First-principles data

With optPBE-vdW, we obtain for Mg2Nb2Sc (space group No. 139) (remark: doubtful) a density of states within about 0.2 eV of the Fermi level of 0.875 states/eV per atom.
Calculations on SrLiAs (space group No. 194) with GGA-PBEsol yield an elastic constant C33 of 64.46 GPa, an elastic constant C44 of 37.24 GPa, a Poisson's ratio (Hill average) of 0.175, a longitudinal speed of sound in a polycrystal of 4.723 km/s, a transverse speed of sound in a polycrystal of 2.966 km/s and an elastic Debye temperature of 341.2 K.
Calculations on inverse Heusler Fe2CoSi (space group No. 216) (+2% biaxial strain parallel to (001)) with LDA yield a computed band gap of 0.00 eV.
With r²SCAN, we obtain for Hg4ZnSe4Te (space group Imm2) (-1% biaxial strain in the (001) plane) a volume of 29.2 Å³/atom.
Calculations on silicon ditelluride (space group No. 122) (pressure: 6 GPa) with GGA-PBEsol yield a computed band gap of 0.00 eV.
Calculations on Rb2Li2ZrSe4 (space group C222) (on the lattice of Rb2Li2ZrTe4) with HSE yield a computed smallest direct gap of 3.516 eV.
With LAK, we obtain for Ir7Pt (space group No. 42) (uniaxial [001] strain of +3%) a computed band gap of 0.00 eV.
With r2SCAN+rVV10, we obtain for Ba2SnI6 (space group R-3m) a computed band gap of 1.77 eV.
Calculations on dipotassium monoxide (space group No. 136) with r²SCAN (remark: doubtful) yield a hole mass (harmonic mean over directions) of 4.045 m_e.
With DSH, we obtain for C6H8N2 (space group No. 14) (pressure: 3 GPa) a computed band gap of 5.32 eV.
Calculations on Ta3RhFe2Al3 (space group No. 189) with r²SCAN yield an energy of formation of -0.32 eV/atom.
Calculations on LiSc4Co2 (space group No. 166) with PET-OMat-S (machine-learned potential) yield a lowest optical phonon at the zone centre (negative if imaginary) of 113.5 cm⁻¹.
Calculations on Ti3C2Si MAX phase with BLYP yield a density of states within about 0.4 eV of the Fermi level of 0.328 states/eV per atom.
With r2SCAN+D3(BJ), we obtain for Sb3AsS3 (space group No. 166) (-1.5% biaxial strain parallel to (0001)) a computed band gap of 0.00 eV.
Calculations on In4Al2P3As3 (space group No. 156) with r²SCAN yield a computed band gap of 1.04 eV.
With r²SCAN, we obtain for NiPtAu2Ag4 (space group No. 6) (-3% biaxial strain parallel to (001)) a longest distance from Au to its first shell of neighbours of 3.008 Å and a strain normal to the (001) plane of 2.871 %.
Calculations on tungsten(IV) oxide (space group No. 60) (lattice fixed to that of TiO2) with r²SCAN yield a density of states within about 0.4 eV of the Fermi level of 0.284 states/eV per atom.
Calculations on W2Mo2NbCrC6 (space group No. 8) (-2.4% biaxial strain parallel to (001)) with HSE yield a computed band gap of 0.00 eV.
With GGA-PBEsol, we obtain for Ir4ZnGa3 (space group No. 166) a density of states within about 0.2 eV of the Fermi level of 0.164 states/eV per atom.
Calculations on MoRh8 (space group No. 139) with MS-B86bl yield a density of states within about 0.2 eV of the Fermi level of 0.931 states/eV per atom.
With TM, we obtain for URh2Si2 (space group No. 69) (+2.25% biaxial strain parallel to (110)) a net moment of 0.00 μB/atom.
Calculations on CuNb13O33 (space group C2/m) (+3% biaxial strain in the (100) plane) with HSE yield a computed smallest direct gap of 2.501 eV, an energy relative to the unstrained cell of 21.60 meV/atom and a mean in-plane stress, positive in tension of 7.803 GPa.
Calculations on Mo2WPt6Cu3 (space group No. 65) (-1% biaxial strain parallel to (001)) with GGA-PBEsol yield a density of states within about 0.4 eV of the Fermi level of 0.537 states/eV per atom, an energy relative to the unstrained cell of 3.263 meV/atom and a mean in-plane stress, positive in tension of -3.830 GPa.
With SCAN, we obtain for PdAu6In2 (space group No. 12) a computed band gap of 0.00 eV.
With r²SCAN, we obtain for Ca2W2N5 (space group No. 12) a density of states within about 0.2 eV of the Fermi level of 0.176 states/eV per atom.
With HSE, we obtain for Ta3TiC4 (space group No. 221) an energy of formation of -0.85 eV/atom.
Calculations on CePtSi (space group No. 194) (lattice fixed to that of CeNiSi) with r²SCAN yield a density of states within about 0.2 eV of the Fermi level of 0.905 states/eV per atom, a shear modulus (Hill average) of 53.96 GPa, a Young's modulus (Hill average) of 147.8 GPa, an elastic constant C11 of 320.7 GPa, an elastic constant C12 of 213.9 GPa and an elastic constant C13 of 141.7 GPa.
With SevenNet-l3i5 (machine-learned potential), we obtain for Au3Cu (space group Pmmn) (+0.8% biaxial strain in the (001) plane) an energy relative to the unstrained cell of 0.753 meV/atom and a mean in-plane stress, positive in tension of 0.892 GPa.
With r²SCAN, we obtain for MgCd3Se3Te (space group No. 156) a lowest optical phonon at the zone centre (negative if imaginary) of 26.10 cm⁻¹.
With PET-OMat-S+D3(BJ) (machine-learned potential), we obtain for RuIn3 (space group No. 136) (+3% biaxial strain parallel to (110)) an energy relative to the unstrained cell of 19.48 meV/atom and a mean in-plane stress, positive in tension of 4.447 GPa.
Calculations on Ta3VMn4Co8 (space group No. 221) (+1.5% biaxial strain parallel to (111)) with r²SCAN yield a density of states within about 0.4 eV of the Fermi level of 0.462 states/eV per atom, a spin polarisation near the Fermi level of 72.94 % and a largest spin moment on one atom of 3.590 μB.
With SOGGA, we obtain for V11Cr (space group No. 65) a density of states within about 0.4 eV of the Fermi level of 1.537 states/eV per atom.